Calculated properties

Hf15Ge16Sb [Cm, #8] was studied in PBEsol, where its energy of formation equals -0.61 eV/atom.
Within r2SCAN, the zinc aluminum sulfide Zn5Al2S8 [C2, #5] is found to have an energy of formation of -1.06 eV/atom.
kappa-phase Hf9Mo4Fe was studied in r2SCAN, where its energy of formation equals -0.09 eV/atom.
the lithium uranium oxide LiU3O8 [P-6, #174] was studied in HSE06, where its energy of formation equals -3.42 eV/atom.
Within r²SCAN+rVV10, MnGe2Se4 [R-3m, #166] is found to have an energy of formation of -0.43 eV/atom.
Within r2SCAN, intermetallic BaRu4Sn6 [I-42m, #121] is found to have an energy of formation of -0.25 eV/atom.
Within r2SCAN, Ca3Ag2Sn [P-3m1] is found to have an energy of formation of -0.48 eV/atom.
Within r2SCAN, the yttrium silicide Y3Si5 [Fdd2, #43] is found to have an energy of formation of -0.72 eV/atom.
Within r2SCAN, intermetallic La2Pd3Au4 [Cmcm, #63] is found to have an energy of formation of -0.78 eV/atom.
the calcium platinum oxide Ca2PtO4 [Cmmm, #65] was studied in HSE06, where its energy of formation equals -2.05 eV/atom.
Within r²SCAN+rVV10, the scandium tin carbide Sc3SnC [Pm-3m, #221] is found to have an energy of formation of -0.93 eV/atom.
Within r2SCAN, CuIn3P2S2 [P-4m2, #115] is found to have an energy of formation of -0.50 eV/atom.